First-principles data

Compound	Functional	Remark	Grain boundary energy [J/m²]
asymmetric 34.3° tilt grain boundary about [110], (-6 6 5)/(1 -1 -3) in bcc Mo	r2SCAN meta-GGA	not checked against measurements	2.19